Calculated properties

HfMgN2 (Pnma, no. 62) by r²SCAN -> dNN(Hf–N) 2.07 angstrom, dNN(Mg–N) 2.12 angstrom
CsOsRhP2 (I-4m2) by r²SCAN -> spectral width of the hyperbolic regime 0.22 eV, interband ε2 averaged over 800–2500 nm 2.9
Ti2Ge (P4/nmm, no. 129) by r²SCAN -> net spin moment 0.00 μB per atom
AlCuIrSc (F-43m, no. 216) by r²SCAN -> real part ε1 of the complex permittivity for 633 nm light -2.9, ε2 at 633 nm 9.7
ZnTlRbBr4 (P2_1/m, no. 11) by HSE06 -> computed minimum vertical gap between the valence and conduction bands 4.85 eV, computed Eg^SOC 4.49 eV, computed direct band gap with SOC 4.52 eV
ScCa2SrSe4 (P2/m, no. 10) by r2SCAN+rVV10 -> dNN(Sc–Se) 2.83 angstrom, dNN(Ca–Se) 2.88 angstrom, dNN(Sr–Se) 2.99 angstrom
Sc5CoNi4 (P4/mmm) by r²SCAN -> shear modulus of elasticity 51.5 GPa, Young's modulus 134 GPa, Poisson's ratio 0.30, density ρ 5.52 g/cm3, bulk modulus −V(∂P/∂V) 112 GPa, universal anisotropy index (5G_V/GR + KV/KR − 6) 0.03
AcNd2K3Te6 (C2/m, no. 12) by r2SCAN+rVV10 -> me* along b 0.43 m0, effective mass of electrons at an angle of 5° to the crystallographic a axis 0.45 m0, electron effective mass at 5° from the normal to the ab plane 0.69 m0
InRhEr (P-62m, no. 189) by r²SCAN -> Er 5d contribution to N(EF) in states per eV per Er atom 0.59, Rh 4d contribution to N(EF) in states per eV per Rh atom 0.41, In 5s contribution to N(EF) in states per eV per In atom 0.039, In 5p contribution to N(EF) in states per eV per In atom 0.53
NH4PbCl3 (R3) by HSE06 -> computed minimum vertical gap between the valence and conduction bands 3.75 eV, computed Eg^SOC 2.44 eV, computed direct band gap with SOC 2.60 eV
Bi5AgBa8 (I-4, no. 82) by r2SCAN+rVV10 -> shear modulus of elasticity 15.7 GPa, Young's modulus 39.2 GPa, Poisson's ratio 0.25, density ρ 6.32 g/cm3, bulk modulus −V(∂P/∂V) 26.0 GPa, universal anisotropy index (5G_V/GR + KV/KR − 6) 0.38
PuRhH3 (Pm-3m) by r²SCAN -> net spin moment 1.13 μB per atom
PtNiCa (Imma, no. 74) by r²SCAN -> number of 3d electrons per nickel atom in filled states 9.0, centre of gravity of the occupied Ni 3d states with respect to the Fermi energy -1.51 eV, number of 5d electrons per platinum atom in filled states 9.2, centre of gravity of the occupied Pt 5d states with respect to the Fermi energy -3.58 eV
Al3CuCe (I4mm, no. 107) by r²SCAN -> dNN(Cu–Al) 2.39 angstrom, dNN(Ce–Al) 3.14 angstrom
Ni6Ca2BP (R-3m, no. 166) by r²SCAN -> ε″ (interband, 3 eV) 8.4, ε″ (interband, 5 eV) 4.5
Zn7NiLa2 (P-4m2, no. 115) by r²SCAN -> zz component of the La electric-field-gradient tensor in its principal axis system -4.71 ×10²¹ V/m², La-site field-gradient asymmetry parameter 0.67, size of the La NMR quadrupolar coupling CQ 23.5 MHz, highest NQR transition frequency for La 4.78 MHz, zz component of the Ni electric-field-gradient tensor in its principal axis system 3.74 ×10²¹ V/m², Ni-site field-gradient asymmetry parameter 0.00